| Crystal | Symmetry | Case | Theory | Remark | Result |
|---|---|---|---|---|---|
| Cu2MoBr6 | R-3, rhombohedral | +2.4% biaxial strain in the (0001) plane, other dimensions held | r2SCAN+D3(BJ) | - | nearest-neighbor distance averaged over all atoms 2.380 Å; minimum first-shell coordination distance d_min of Mo 2.578 Å; largest Mo–ligand distance in the first coordination shell 2.578 Å |
| C54 TiGe2 | - | -1% uniaxial strain along [001] | PET-OMAD-S (machine-learned potential) | - | minimum optical phonon frequency ω_min at the Γ point (imaginary modes negative) 105.1 1/cm |
| WReSSe3 | Pmn21, orthorhombic | - | vdW-DF3-opt1 | - | enthalpy of formation -0.46 eV atom⁻¹ |
| CdSnZn2Te4 | C2/m, monoclinic | - | HSE | - | N(E) within ~0.2 eV of E_F 0.117 states/eV per atom; Voigt–Reuss–Hill shear modulus 25.75 GPa; E_Hill 66.72 GPa; Poisson's ratio (Hill) 0.296; polycrystalline P-wave velocity 3.605 km s⁻¹; polycrystalline shear wave velocity 1.942 km s⁻¹ |
| Ba2H3Br | P-3m1, trigonal | +1.5% shear strain between [11-20] and [1-100] | PBE0 | - | theoretical lowest direct bandgap 4.110 eV |
| InGa5Sb6 | P3m1, trigonal | -3% biaxial strain in the (10-10) plane | GGA-PBEsol | - | E_strain 17.55 meV/atom; mean biaxial stress (tension positive) -3.241 GPa |
| BaPdGe3 | Fmm2, orthorhombic | - | HISS | - | N(E) within ~0.4 eV of E_F 0.282 states/eV per atom |
| Cu2SnGaP4 | I-4, tetragonal | - | MACE-MPA-0 (machine-learned potential) | - | bulk modulus B 65 GPa |
| ZrTaMo2 | Fm-3m | - | GGA-PBEsol | - | Debye temperature (elastic) 267.4 K |
| Cr2Pd | P4/nmm, tetragonal | at 2 GPa | HSE12s | - | theoretical electronic band gap 0.00 eV |
| TiTaMnNi | F-43m, cubic | +0.5% biaxial strain in the (001) plane | r2SCAN+SOC | - | N(E) within ~0.2 eV of E_F 1.080 states/eV per atom; average band velocity magnitude at E_F 2.746 10⁵ m/s; E_strain 0.560 meV/atom; mean biaxial stress (tension positive) 1.289 GPa |
| RbTaOI2Br2 | C2 | - | rVV10 | - | Voigt–Reuss–Hill shear modulus 13.33 GPa; E_Hill 33.18 GPa; maximum zone-centre phonon frequency ω_max of the modelled cell 477.3 1/cm; mixing energy relative to RbTaOBr4 and RbTaOI4 in the C2 structure 0.857 meV/atom; Poisson's ratio (Hill) 0.245; polycrystalline P-wave velocity 2.720 km s⁻¹ |
| Zr2Au3 | P4/nmm, tetragonal | - | MACE-MPA-0 (machine-learned potential) | without LO-TO splitting | maximum zone-center phonon frequency (no LO-TO splitting) 187 1/cm |
| WNi3 | P63/mmc, hexagonal | - | r²SCAN | - | N(E) within ~0.2 eV of E_F 0.896 states/eV per atom |
| RbMgCuSe2 | Cmme, orthorhombic | - | HSE | - | theoretical electronic band gap 3.33 eV |
| Hg4Sn3PbS4 | P3m1, trigonal | - | r²SCAN | doubtful: it relaxed to a cell whose proportions differ from the given one's by over 8% | enthalpy of formation -0.25 eV atom⁻¹ |
| V4SiSnC2 | P-6m2, hexagonal | - | PBEsol+DMFT | - | theoretical electronic band gap 0.00 eV |
| Pd4Si | Cmmm | - | HSE | - | mean atomic volume 15.1 Å³/atom |
| Ta5Nb3Pt4 | I4mm | - | PET-OMat-S (machine-learned potential) | - | polycrystalline shear wave velocity 1.979 km s⁻¹; Debye temperature (elastic) 255.7 K |
| AlPt2In | Pmm2 | - | WC | - | N(E) within ~0.2 eV of E_F 0.327 states/eV per atom; average band velocity magnitude at E_F 8.178 10⁵ m/s |
| Y6WO12 | R-3, rhombohedral | - | HSE | without LO-TO splitting | maximum zone-center phonon frequency (no LO-TO splitting) 817 1/cm |
| MgCdZn2O4 | P3m1 | - | GGA-PBEsol | - | Debye temperature (elastic) 347.4 K |
| Rb2PbCd2Se4 | C2/m, monoclinic | - | r2SCAN+rVV10 | - | mean atomic volume 30.7 Å³/atom |
| Tl2Ga2STe3 | P3m1, trigonal | - | rVV10 | - | Voigt–Reuss–Hill shear modulus 11.49 GPa; E_Hill 30.01 GPa; elastic stiffness constant C11 51.22 GPa; elastic stiffness constant C12 17.77 GPa; elastic stiffness constant C13 13.47 GPa; elastic stiffness constant C33 42.02 GPa |